Crystal & Space group & Case & Theory & Result \\
\hline
Ra2AuInO4 & P4/mmm & - & r²SCAN & average Ra Bader charge 1.59 e; average Au Bader charge 0.15 e; average In Bader charge 1.96 e; average O Bader charge -1.32 e \\
Nb2MnSi2 & C2/m & - & r²SCAN & net magnetization 0.00 Bohr magnetons per atom \\
K$_{4}$Mg$_{3}$VF$_{12}$ & Im$\bar{3}$m, no. 229 & - & r²SCAN+U & effective mass of electrons 0.53 mₑ \\
Zr$_{4}$FeRu$_{3}$ & P4/mmm, no. 123 & Mössbauer hyperfine parameters of 99Ru & r²SCAN & mean IS (vs. metallic Ru) -0.03 mm/s \\